[r²SCAN shifted to the HSE06 gap] La2TcO5 (space group I4/m): calculated onset–gap separation (E_onset − E_gap) = 0.02 eV, direct-transition absorption onset at α = 10 × 10⁴ cm⁻¹ = 3.31 eV, direct contribution to the absorption coefficient at 589 nm = 2.6 per μm, ideal PCE at 0.5 μm absorber thickness (direct transitions only) = 19.7 %
[r²SCAN+rVV10 shifted to the HSE06 gap] Sr2Ag2USe5 (space group C2/m): calculated onset–gap separation (E_onset − E_gap) = 0.27 eV, direct-transition absorption onset at α = 10 × 10⁴ cm⁻¹ = 2.69 eV, direct contribution to the absorption coefficient at 589 nm = 1.8 per μm, ideal PCE at 0.5 μm absorber thickness (direct transitions only) = 18.0 %
[r²SCAN+rVV10 shifted to the HSE06 gap] RbK5Bi2 (space group P3m1, No. 156): calculated onset–gap separation (E_onset − E_gap) = 0.15 eV, direct-transition absorption onset at α = 10 × 10⁴ cm⁻¹ = 1.75 eV, direct contribution to the absorption coefficient at 589 nm = 36 per μm, ideal PCE at 0.5 μm absorber thickness (direct transitions only) = 12.6 %
[r²SCAN+rVV10 shifted to the HSE06 gap] KSc5Se8 (space group C2/m, No. 12): calculated onset–gap separation (E_onset − E_gap) = 0.43 eV, direct-transition absorption onset at α = 10 × 10⁴ cm⁻¹ = 2.81 eV, direct contribution to the absorption coefficient at 589 nm = 0.11 per μm, ideal PCE at 0.5 μm absorber thickness (direct transitions only) = 13.1 %
[r²SCAN+rVV10 shifted to the HSE06 gap] Cs2TaAt6 (space group I4/mmm): calculated onset–gap separation (E_onset − E_gap) = 1.15 eV, direct-transition absorption onset at α = 10 × 10⁴ cm⁻¹ = 2.36 eV, direct contribution to the absorption coefficient at 589 nm = 0.98 per μm, ideal PCE at 0.5 μm absorber thickness (direct transitions only) = 9.6 %
[r²SCAN shifted to the HSE06 gap] Sr4Pd4O11 (space group Pm): calculated onset–gap separation (E_onset − E_gap) = 0.30 eV, direct-transition absorption onset at α = 10 × 10⁴ cm⁻¹ = 1.31 eV, direct contribution to the absorption coefficient at 589 nm = 48 per μm, ideal PCE at 0.5 μm absorber thickness (direct transitions only) = 22.6 %
[r²SCAN shifted to the HSE06 gap + SOC] AgBiO2 (space group P63/mmc): calculated onset–gap separation (E_onset − E_gap) = 1.55 eV, direct-transition absorption onset at α = 10 × 10⁴ cm⁻¹ = 3.01 eV, direct contribution to the absorption coefficient at 589 nm = 0.00 per μm, ideal PCE at 0.5 μm absorber thickness (direct transitions only) = 2.6 %
[r²SCAN+rVV10 shifted to the HSE06 gap] Cs2CaMgP2 (space group P-4m2, No. 115): calculated onset–gap separation (E_onset − E_gap) = 0.36 eV, direct-transition absorption onset at α = 10 × 10⁴ cm⁻¹ = 3.15 eV, direct contribution to the absorption coefficient at 589 nm = 0.00 per μm, ideal PCE at 0.5 μm absorber thickness (direct transitions only) = 10.9 %
[r²SCAN shifted to the HSE06 gap] SnSi2As4 (space group P-42m, No. 111): calculated onset–gap separation (E_onset − E_gap) = 0.54 eV, direct-transition absorption onset at α = 10 × 10⁴ cm⁻¹ = 1.74 eV, direct contribution to the absorption coefficient at 589 nm = 25 per μm, ideal PCE at 0.5 μm absorber thickness (direct transitions only) = 4.0 %
[r²SCAN shifted to the HSE06 gap] Li4FeN2 (space group P-1, No. 2): calculated onset–gap separation (E_onset − E_gap) = 0.35 eV, direct-transition absorption onset at α = 10 × 10⁴ cm⁻¹ = 2.18 eV, direct contribution to the absorption coefficient at 589 nm = 6.9 per μm, ideal PCE at 0.5 μm absorber thickness (direct transitions only) = 19.8 %
[r²SCAN+rVV10 shifted to the HSE06 gap] Rb2BaCdP2 (space group Pmc2_1, No. 26): calculated onset–gap separation (E_onset − E_gap) = 0.36 eV, direct-transition absorption onset at α = 10 × 10⁴ cm⁻¹ = 2.11 eV, direct contribution to the absorption coefficient at 589 nm = 9.8 per μm, ideal PCE at 0.5 μm absorber thickness (direct transitions only) = 18.6 %
[r²SCAN+U shifted to the HSE06 gap] GaZrMoO6 (space group P42nm): calculated onset–gap separation (E_onset − E_gap) = 0.03 eV, direct-transition absorption onset at α = 10 × 10⁴ cm⁻¹ = 3.54 eV, direct contribution to the absorption coefficient at 589 nm = 0.00 per μm, ideal PCE at 0.5 μm absorber thickness (direct transitions only) = 12.3 %